Within HSE06 on r2SCAN geometries, an In atom (bonded to 5 O; 3.78 Å from the defect) at an O vacancy holding two H (charge 0; as two H on metals; the missing O was bonded to 2 In and 1 Ga; nearest metals In at 1.8 Å, Ga at 2.1 Å, In at 2.4 Å, Ga at 3.1 Å and Zn at 3.4 Å) in amorphous phase of In-Ga-Zn-O with 3:1:2 cation stoichiometry (remark: such values missed their lab check, which had only other elements; a learned potential made the glass; includes a lasting rearrangement of the glass) is found to have a quadrupole coupling C_Q of ¹¹⁵In of -408 MHz.
An In atom (bonded to 5 O at 2.05 to 2.27 Å) in low-density a-InGaZnO4 (ρ = 5.53 g/cm³) (no defects, quench #4) was studied in LAK on r2SCAN geometries (remark: such values missed their lab check, which had only other elements; a learned potential made the glass; the sign means little, as η is near 1), where its quadrupole coupling C_Q of ¹¹⁵In equals 233 MHz.
An In atom (bonded to 5 O; to 6 O without the defect; 3.48 Å from the defect) at interstitial H (charge -1; as H on metal; nearest metals In at 1.8 Å, Zn at 1.9 Å, In at 2.3 Å, Ga at 2.5 Å and Zn at 3.4 Å) in amorphous phase of In-Ga-Zn-O with 5:1:3 cation stoichiometry was studied in r2SCAN (remark: such values missed their lab check, which had only other elements; a learned potential made the glass; usually not the lowest form at this charge), where its quadrupole coupling C_Q of ¹¹⁵In equals 160 MHz and its field-gradient asymmetry η equals 0.41.
An In atom (bonded to 6 O; 3.52 Å from the defect) at interstitial H (charge -1; as a hydroxyl; nearest metals Zn at 2.4 Å, Ga at 2.5 Å, Zn at 3.0 Å, In at 3.2 Å and Ga at 3.3 Å) in amorphous In-Ga-Zn oxide (In:Ga:Zn = 4:2:3) was studied in r2SCAN (remark: such values missed their lab check, which had only other elements; a learned potential made the glass; it may ionize in a larger cell; metals trap two of the electrons, and in HSE06 such forms are almost never as stable as charge +1; includes a lasting rearrangement of the glass), where its quadrupole coupling C_Q of ¹¹⁵In equals -340 MHz and its field-gradient asymmetry η equals 0.66.
Within LAK on r2SCAN geometries, an In atom (bonded to 6 O at 2.08 to 2.33 Å) in amorphous In2O3 (a-In2O3) (no defects, quench #3) (remark: such values missed their lab check, which had only other elements; a learned potential made the glass; the sign means little, as η is near 1) is found to have a quadrupole coupling C_Q of ¹¹⁵In of -241 MHz.
An In atom (bonded to 6 O at 2.09 to 2.44 Å) in amorphous oxide of In and Zn in the atomic ratio 1:3 (no defects, quench #4) was studied in r2SCAN with semicore states (remark: such values missed their lab check, which had only other elements; a learned potential made the glass; the sign means little, as η is near 1), where its quadrupole coupling C_Q of ¹¹⁵In equals 211 MHz.
Within HSE06 on r2SCAN geometries, an In atom (bonded to 5 O; 3.23 Å from the defect) at interstitial H (charge -1; as H on metal; nearest metals Ga at 1.7 Å, In at 1.8 Å, Zn at 2.7 Å, In at 3.2 Å and In at 3.3 Å) in amorphous phase of In-Ga-Zn-O with 3:1:1 cation stoichiometry (remark: such values missed their lab check, which had only other elements; a learned potential made the glass; usually not the lowest form at this charge) is found to have a quadrupole coupling C_Q of ¹¹⁵In of -281 MHz.
An In atom (bonded to 6 O; to 5 O without the defect; 2.64 Å from the defect) at interstitial H (charge -1; as a hydroxyl; nearest metals In at 2.6 Å, Zn at 2.7 Å, In at 2.7 Å, In at 2.7 Å and Zn at 2.8 Å) in amorphous In-Zn oxide (In:Zn = 2:1) was studied in HSE06 on r2SCAN geometries (remark: such values missed their lab check, which had only other elements; a learned potential made the glass; it may ionize in a larger cell; metals trap two of the electrons, and in HSE06 such forms are almost never as stable as charge +1), where its quadrupole coupling C_Q of ¹¹⁵In equals 219 MHz.
Within HSE06 on r2SCAN geometries, an In atom (bonded to 5 O; to 6 O without the defect; 2.40 Å from the defect) at an O vacancy (charge 0; the missing O was bonded to 3 In and 1 Ga; nearest metals Ga at 1.8 Å, In at 2.0 Å, In at 2.4 Å, In at 2.5 Å and Ga at 3.5 Å) in amorphous phase of In-Ga-Zn-O with 2:1:2 cation stoichiometry (remark: such values missed their lab check, which had only other elements; a learned potential made the glass) is found to have a quadrupole coupling C_Q of ¹¹⁵In of -205 MHz.
Within r2SCAN, an In atom (bonded to 6 O; 2.80 Å from the defect) at interstitial H (charge -1; as H on metal; nearest metals In at 1.8 Å, Zn at 1.9 Å, In at 2.5 Å, In at 2.8 Å and Zn at 2.8 Å) in amorphous oxide of In and Zn in the atomic ratio 1:1 (remark: such values missed their lab check, which had only other elements; a learned potential made the glass; usually not the lowest form at this charge) is found to have a quadrupole coupling C_Q of ¹¹⁵In of 159 MHz and a field-gradient asymmetry η of 0.75.
An In atom (bonded to 6 O; 2.87 Å from the defect) at interstitial H (charge -1; as a hydroxyl; nearest metals Ga at 2.3 Å, In at 2.5 Å, In at 2.7 Å, In at 2.9 Å and Zn at 3.2 Å) in amorphous phase of In-Ga-Zn-O with 2:2:1 cation stoichiometry was studied in HSE06 on r2SCAN geometries (remark: such values missed their lab check, which had only other elements; a learned potential made the glass; metals trap two of the electrons, and in HSE06 such forms are almost never as stable as charge +1), where its quadrupole coupling C_Q of ¹¹⁵In equals 159 MHz.
Within LAK on r2SCAN geometries, an In atom (bonded to 5 O; to 6 O without the defect; 2.78 Å from the defect) at an O vacancy holding two H (charge +2; as one H on metal and a hydroxyl; the missing O was bonded to 3 In and 1 Zn; nearest metals Zn at 1.9 Å, In at 2.0 Å, In at 2.3 Å, In at 2.9 Å and Zn at 3.7 Å) in amorphous phase of In-Ga-Zn-O with 1:1:2 cation stoichiometry (remark: such values missed their lab check, which had only other elements; a learned potential made the glass) is found to have a quadrupole coupling C_Q of ¹¹⁵In of -126 MHz.